At the DFT (r2SCAN) level, RbBa2Nb3O10 (space group P4/mmm) shows a theoretical density of 5.39 g/cm3, a ΔE vs. competing phases of 0 meV/atom and an E_coh per atom of 6.33 eV atom⁻¹. According to DFT (r2SCAN), ThRuBN (space group P4/nmm) has a net magnetic moment μ of 0.00 μB per atom.